First-principles data

IrRuTiMg (F$\bar{4}$3m), ε$_{biax}$ = -2% in the (111) plane by r²SCAN+rVV10 -> electronic density of states near the Fermi level (within about 0.2 eV) 0.636 states/eV per atom, avg. Fermi velocity v$_F$ 4.768 10⁵ m/s, energy relative to the unstrained structure 12.64 meV per atom, average in-plane normal stress (+ tensile, − compressive) -7.148 GPa
Al$_2$W$_3$Si$_4$ (C2) by HSE06 -> electronic density of states near the Fermi level (within about 0.2 eV) 0.255 states/eV per atom
Y$_3$AsS$_2$ (P$\bar{3}$m1) by rev-vdW-DF2 -> electronic density of states near the Fermi level (within about 0.2 eV) 0.367 states/eV per atom
TiMo5AlAg (Pmm2) by HSE03 -> electronic density of states near the Fermi level (within about 0.2 eV) 0.712 states/eV per atom
Cr3FeAl4 (P4/mmm) by PBEsol+SOC (remark: not the ground state) -> electronic density of states near the Fermi level (within about 0.2 eV) 0.790 states/eV per atom, maximum local spin moment 2.431 μB, magnitude of the largest atomic orbital magnetic moment 0.029 μB
Ti$_2$NAs (P6$_3$/mmc) by LDA -> electronic density of states near the Fermi level (within about 0.2 eV) 0.381 states/eV per atom
InBSb$_2$ (P$\bar{4}$m2), +1% strain applied along the [100] axis by AM05 -> electronic density of states near the Fermi level (within about 0.2 eV) 0.126 states/eV per atom
Zn$_2$AuAgZr$_2$ (P$\bar{6}$m2), under 2.5 GPa pressure by r²SCAN -> electronic density of states near the Fermi level (within about 0.2 eV) 0.529 states/eV per atom
CrB-type niobium monoboride, ε$_{biax}$ = -0.8% in the (001) plane by LDA -> electronic density of states near the Fermi level (within about 0.2 eV) 0.237 states/eV per atom, avg. Fermi velocity v$_F$ 5.943 10⁵ m/s
Al$_2$Ga$_3$N$_4$Sb (R3m) by TPSS (remark: doubtful) -> electronic density of states near the Fermi level (within about 0.2 eV) 0.133 states/eV per atom
RhNiF$_6$ (R$\bar{3}$), +2.4% biaxial (0001) strain at constant perpendicular cell length by PBEsol -> electronic density of states near the Fermi level (within about 0.2 eV) 0.727 states/eV per atom, spin polarisation of the electronic states near the Fermi level -71.97 %, maximum local spin moment 1.740 μB, energy relative to the unstrained structure 3.097 meV per atom, average in-plane normal stress (+ tensile, − compressive) 1.700 GPa
Al$_2$Mo (P4/mmm) by MS-B86bl -> electronic density of states near the Fermi level (within about 0.2 eV) 0.476 states/eV per atom, avg. Fermi velocity v$_F$ 4.263 10⁵ m/s
Ga$_4$Cu$_2$Fe (I4/mmm) by HSE06 (remark: doubtful: a missing or small moment may come from starting with too little spin, or none) -> electronic density of states near the Fermi level (within about 0.2 eV) 0.309 states/eV per atom
delta-SnAu (P6$_3$/mmc), +1% strain applied along the [1$\bar{1}$00] axis by HSE06 -> electronic density of states near the Fermi level (within about 0.2 eV) 0.319 states/eV per atom, avg. Fermi velocity v$_F$ 11.53 10⁵ m/s, energy relative to the unstrained structure 0.010 meV per atom, uniaxial normal stress (compression negative) 0.168 GPa
Ti2Pt2Au2InAl (P-4m2) by PBEsol -> electronic density of states near the Fermi level (within about 0.2 eV) 0.572 states/eV per atom, G$_H$ 30.99 GPa, Hill-averaged Young's modulus 87.42 GPa, C$_{11}$ 229.1 GPa, C$_{12}$ 103.6 GPa, C$_{13}$ 154.4 GPa
Cu$_2$Si (Immm) by vdW-DF-cx -> electronic density of states near the Fermi level (within about 0.2 eV) 0.264 states/eV per atom, avg. Fermi velocity v$_F$ 8.799 10⁵ m/s, energy difference ΔE with respect to the P$\bar{6}$2m phase -1.85 meV per atom